DFT results

| Compound | Symmetry | System | Functional | Reciprocal of the direction-averaged inverse hole effective mass [m0] |
|---|---|---|---|---|
| C<sub>16</sub>H<sub>6</sub>S<sub>6</sub> | C2/c, #15 | at 1 GPa | r2SCAN+D3(BJ) | 1.117 |